Simulation summary

crystal & symmetry & functional & result \\
\hline
In$_{4}$CuIrSc$_{2}$ & Amm2, orthorhombic & r2SCAN & ε$_{2}$^inter(3 eV) 17; ε$_{2}$^inter(5 eV) 9.1 \\
AgPt$_{3}$ & Cmmm, orthorhombic & r2SCAN & ε$_{2}$^inter(0.5 eV) 110; ε$_{2}$^inter(0.75 eV) 61; ε$_{2}$^inter(1 eV) 36; ε$_{2}$^inter(1.25 eV) 26; ε$_{2}$^inter(1.5 eV) 22; ε$_{2}$^inter(2 eV) 16 \\
MgLaSr$_{2}$ & P4mm, tetragonal & r2SCAN & ε$_{2}$^inter(3 eV) 4.8; ε$_{2}$^inter(5 eV) 2.7 \\
RuNiZrSc & Pmmm, orthorhombic & r2SCAN & ε$_{2}$^inter(0.5 eV) 46; ε$_{2}$^inter(0.75 eV) 25; ε$_{2}$^inter(1 eV) 23; ε$_{2}$^inter(1.25 eV) 17; ε$_{2}$^inter(1.5 eV) 16; ε$_{2}$^inter(2 eV) 16 \\
Au$_{2}$PtMn & P4/mmm, tetragonal & r2SCAN & ε$_{2}$^inter(3 eV) 12; ε$_{2}$^inter(5 eV) 6.2 \\
Zn$_{3}$Cu$_{2}$Pt & P$\bar{3}$m1, trigonal & r2SCAN & ε$_{2}$^inter(3 eV) 6.8; ε$_{2}$^inter(5 eV) 6.2 \\
Sn$_{2}$In$_{2}$Ba$_{3}$ & Immm, orthorhombic & r2SCAN & ε$_{2}$^inter(0.5 eV) 4.8; ε$_{2}$^inter(0.75 eV) 8.6; ε$_{2}$^inter(1 eV) 12; ε$_{2}$^inter(1.25 eV) 13; ε$_{2}$^inter(1.5 eV) 13; ε$_{2}$^inter(2 eV) 17 \\
Ca4Au10In3 & Cmce & r2SCAN & ε$_{2}$^inter(0.5 eV) 117; ε$_{2}$^inter(0.75 eV) 86; ε$_{2}$^inter(1 eV) 66; ε$_{2}$^inter(1.25 eV) 46; ε$_{2}$^inter(1.5 eV) 30; ε$_{2}$^inter(2 eV) 16 \\
Zn$_{2}$Nb$_{4}$C & Fd$\bar{3}$m, cubic & r2SCAN & ε$_{2}$^inter(0.5 eV) 78; ε$_{2}$^inter(0.75 eV) 41; ε$_{2}$^inter(1 eV) 43; ε$_{2}$^inter(1.25 eV) 37; ε$_{2}$^inter(1.5 eV) 31; ε$_{2}$^inter(2 eV) 26 \\
Sn$_{4}$InNi$_{2}$Y$_{4}$ & C2/m, monoclinic & r2SCAN & ε$_{2}$^inter(3 eV) 15; ε$_{2}$^inter(5 eV) 8.2 \\
BiSnPt$_{2}$ & Pmmn, orthorhombic & r2SCAN & ε$_{2}$^inter(0.5 eV) 67; ε$_{2}$^inter(0.75 eV) 58; ε$_{2}$^inter(1 eV) 46; ε$_{2}$^inter(1.25 eV) 48; ε$_{2}$^inter(1.5 eV) 36; ε$_{2}$^inter(2 eV) 20 \\
Cu$_{2}$Zr$_{3}$ & I4/mmm, tetragonal & r2SCAN & ε$_{2}$^inter(0.5 eV) 85; ε$_{2}$^inter(0.75 eV) 59; ε$_{2}$^inter(1 eV) 30; ε$_{2}$^inter(1.25 eV) 20; ε$_{2}$^inter(1.5 eV) 23; ε$_{2}$^inter(2 eV) 24 \\
CaRuAl4Si2 & P4/mmm & r2SCAN & ε$_{2}$^inter(3 eV) 19; ε$_{2}$^inter(5 eV) 8.9 \\
AgMg$_{11}$Sr & C2/m, monoclinic & r2SCAN & ε$_{2}$^inter(3 eV) 4.3; ε$_{2}$^inter(5 eV) 1.0 \\
IrFeTiHf & F$\bar{4}$3m, cubic & r2SCAN & ε$_{2}$^inter(3 eV) 16; ε$_{2}$^inter(5 eV) 16 \\
HfScCa$_{2}$Sb$_{4}$ & P2/m, monoclinic & r²SCAN+rVV10 & ε$_{2}$^inter(3 eV) 7.3; ε$_{2}$^inter(5 eV) 7.8 \\
Sc4Ag3In2 & C2/m & r2SCAN & ε$_{2}$^inter(3 eV) 10; ε$_{2}$^inter(5 eV) 10 \\
SrPdTl2 & Cmcm & r2SCAN & ε$_{2}$^inter(3 eV) 11; ε$_{2}$^inter(5 eV) 3.6 \\
Ag5ZnAl6 & C2/m & r2SCAN & ε$_{2}$^inter(3 eV) 12; ε$_{2}$^inter(5 eV) 3.1 \\
PdSrBa & Imma, orthorhombic & r2SCAN & ε$_{2}$^inter(3 eV) 4.7; ε$_{2}$^inter(5 eV) 2.2 \\
Ba2ScIrO6 & Fm-3m & r2SCAN & ε$_{2}$^inter(0.5 eV) 2.2; ε$_{2}$^inter(0.75 eV) 0.40; ε$_{2}$^inter(1 eV) 0.08; ε$_{2}$^inter(1.25 eV) 0.01; ε$_{2}$^inter(1.5 eV) 0.01; ε$_{2}$^inter(2 eV) 1.3 \\
Al$_{2}$Y$_{4}$La & R$\bar{3}$m, rhombohedral & r2SCAN & ε$_{2}$^inter(3 eV) 13; ε$_{2}$^inter(5 eV) 4.8 \\
Ga$_{8}$Cu & I4/mmm, tetragonal & r2SCAN & ε$_{2}$^inter(0.5 eV) 324; ε$_{2}$^inter(0.75 eV) 158; ε$_{2}$^inter(1 eV) 100; ε$_{2}$^inter(1.25 eV) 69; ε$_{2}$^inter(1.5 eV) 46; ε$_{2}$^inter(2 eV) 18 \\
ZrCaP & P4/nmm, tetragonal & r2SCAN & ε$_{2}$^inter(3 eV) 9.8; ε$_{2}$^inter(5 eV) 9.0 \\